Simulation summary

| Crystal | Space group | Case | Theory | Remark | Result |
|---|---|---|---|---|---|
| CH3CH2I* → CH2CH2I* + H* on acac-precovered Ru(0001) (2.5 acac/nm²) | - | 1.59 nm² cell, acac: acetylacetonate | harmonic transition-state theory on optB88-vdW//rev-vdW-DF2 | the same calculation in rev-vdW-DF2 missed its lab check on clean surfaces' barriers; an adsorbed state may be short-lived; the barrier may be too high, as the path starts above the reactants' lowest state | log10 of the site-normalized backward rate constant in s⁻¹ at unit coverages, 300 °C 3.2 |
| gaseous S(NEt2)2 | - | name: bis(diethylamido)sulfur | binary-encounter-Bethe (BEB) theory on G0W0 levels//ωB97X-D3(BJ) | not checked against measurements | total ionisation cross section σ_ion for 10 eV electrons 0.741 Å²; total ionisation cross section σ_ion for 12 eV electrons 1.80 Å²; total ionisation cross section σ_ion for 15 eV electrons 5.01 Å²; total ionisation cross section σ_ion for 20 eV electrons 12.3 Å²; total ionisation cross section σ_ion for 30 eV electrons 22.9 Å²; total ionisation cross section σ_ion for 50 eV electrons 31.3 Å² |
| β-Ga2O3 | C2/m | Ca on Ga's site, on the Ga site with 6 O neighbours at a mean 2.00 Å, net spin 1 μB at charge 0 and 0 μB at charge -1 | DFT (r2SCAN) | such energies were too low in their lab check | E_em for electron capture at q = 0 (vertical, if radiative) 2.45 eV |
| anatase TiO2 | I41/amd, #141 | Au interstitial (Au_i), in the most stable geometry along its diffusion pathway | hybrid DFT (HSE06) | not checked against measurements | lowest principal value of the defect elastic dipole, q = +1, Fermi energy at the valence-band maximum (expansion positive) 13.0 eV; middle eigenvalue of the elastic dipole tensor, charge state +1, E_F at the valence band maximum (positive for lattice expansion) 14.6 eV; maximum principal elastic dipole, charge +1, E_F − E_VBM = 0 (positive for expansion) 15.7 eV |
| O vacancy in the near-interface region of the SiO2/4H-SiC stack with polar interfaces, model 3 | - | 0.8 Å inside the amorphous SiO2 layer from interface 1, which it forms with the Si face ((0001)) of 4H-SiC, at a site with 2 bonds to Si | HISS | one site in one model; a metastable level in HSE06; the same calculation in HSE06 missed its lab check | trap energy E_T − E_V for the +2/+1 transition, with E_V of 4H-SiC 0.92 eV |
| cubic In2O3 | - | defect pair of substitutional Mo on the In site and the In vacancy (Mo_In–V_In), charge +1, spin 1/2, on the In site with 6 O at a mean 2.18 Å and the In site with 6 O at a mean 2.19 Å, about C1 symmetry, nucleus: In with 6 O at 2.11 to 2.27 Å, 2.22 Å from the atom with the most spin | PBEsol on HSE06 geometries | this charge is never the stable one | Voronoi spin population of the atom -0.006 electrons |
| 4L-MoS2 in the AbA-BcB-AbA-BcB configuration | - | anion positions in capital letters, lowest atomic plane first | optB86b-vdW | not checked against measurements; this method probably binds layers somewhat too strongly | interlayer binding energy per unit area per interface 25.22 meV Å⁻² |
| cubic InP | F-43m, #216 | defect pair of substitutional Be on the In site and a P-on-In antisite defect (Be_In–P_In), in the q = +1 charge state | DFT (r2SCAN) | - | In Bader charge averaged over 2 atoms located 3.5 Å from the center of the defect 0.82 e; Bader partial charge q on one phosphorus atom lying 4.0 Å from the defect center -1.05 e; Bader partial charge q on one phosphorus atom lying 4.1 Å from the defect center -0.56 e; In Bader charge averaged over 2 atoms located 5.4 Å from the center of the defect 0.82 e; In Bader charge averaged over 2 atoms located 5.5 Å from the center of the defect 0.82 e; Bader partial charge q on one indium atom lying 6.1 Å from the defect center 0.83 e |
| Zn2 cluster adsorbed on monolayer MoTe2 | - | lowest-energy isomer identified, without surface reaction | r2SCAN+rVV10 | this method missed its lab check | energy released per atom when isolated adatoms aggregate into the cluster (positive if exothermic) 0.12 eV; adatom detachment energy (one atom, final state an isolated adatom) 0.24 eV; excess energy per atom relative to the bulk metal 1.36 eV; cohesive energy per atom of the adsorbed cluster, including its bonding to the surface, vs. free atoms (positive = bound) 0.33 eV |
| amorphous In-Ga-Zn oxide (In:Ga:Zn = 5:1:6) | - | Zn atom (bonded to 4 O; 3.59 Å from the defect) at an O vacancy with one H 3.7 Å away (charge -1; as H on metal; the missing O was bonded to 2 In and 2 Zn; the metals nearest to the vacant site are Zn at 1.8 Å, In at 2.0 Å, Zn at 2.3 Å, In at 2.7 Å and In at 3.4 Å) | HSE06 on r2SCAN geometries | such values missed their lab check; a learned potential made the glass; it may ionize in a larger cell; metals trap two of the electrons, and in HSE06 such forms are almost never as stable as charge +1 | nuclear quadrupole coupling constant C_Q of ⁶⁷Zn -12.4 MHz |
| perovskite SrZrO3:In,Ta (1 In_Zr + 1 Ta_Zr per 8 f.u.) | - | most stable configuration found, fully relaxed, P-1 symmetry, pseudocubic a ≤ b ≤ c | r2SCAN+rVV10 | this method missed its lab check | frequency of the soft mode polarized along a 116 1/cm; frequency of the soft mode polarized along b 97 1/cm; soft phonon frequency for polarization along c 205 1/cm; ratio of the soft-mode dielectric strength to the ionic permittivity along a 0.10; soft-mode fraction of the ionic dielectric constant along b 0.10; fractional soft-mode contribution to ε_ion along c 0.18 |
| single rhodium adatom at a close-packed step of Ag(100) | - | - | r2SCAN+rVV10 | this method missed its lab check on metal adatoms; the adatom is metastable, as it's lower once it enters or rearranges the surface | E_ads(step foot) relative to the gas-phase atom (negative = exothermic) -3.743 eV |
| substrate-free 1L-GaSe with one adsorbed K atom | - | - | hybrid DFT (HSE06) | such sites, shapes and spins missed their lab check | net magnetic moment from spin at q = +1 0.0 Bohr magnetons; shortest K–Se interatomic distance at charge +1 3.38 Å; vertical distance of K above the outermost atomic plane, charge +1 2.55 Å; Bader partial charge on the K atom, cell charge +1 0.91 e; net magnetic moment from spin at q = -1 0.0 Bohr magnetons; shortest K–Se interatomic distance at charge -1 3.11 Å |
| rhenium adatom on a free-standing trigonal-prismatic (2H) WS2 monolayer | - | - | r2SCAN+rVV10+SOC | the same atoms are lower as another defect; such values missed their lab check | ε(+/0) − E_v 0.44 eV; E_c − ε(+/0) 1.27 eV; vacuum-aligned ε(+1/0) -5.28 eV; ε(0/−) − E_v 1.43 eV; E_c − ε(0/−) 0.28 eV; vacuum-aligned ε(0/-1) -4.29 eV |
| (100) silicon with a 2×1 dimer reconstruction and every dimer atom singly Br-terminated | - | etch step (*Si)2(*SiBr)SiBr + F2(g) → (*Si)2SiBrF + *SiBrF (F2 breaking the Si-Si dimer bond), 1.18 nm² supercell | HSE06-D3(BJ)//r2SCAN+rVV10 | not checked against measurements | energy change on adsorption of the intact reactant (negative if bound) 0.05 eV; product energy relative to the separated reactants -6.06 eV; energy of reaction from isolated reactants to product at the most favorable site sampled -6.26 eV |
| monoclinic ZrO2 | P21/c, #14 | substitutional Ni on the Zr site (Ni_Zr), total magnetic moment 1 μB for q = -1 and 2 μB for q = -2 | HISS | such values missed their lab check | E_em for electron capture at q = -1 (vertical, if radiative) 3.08 eV; vertical optical transition energy for electron ionization at q = -2 5.65 eV |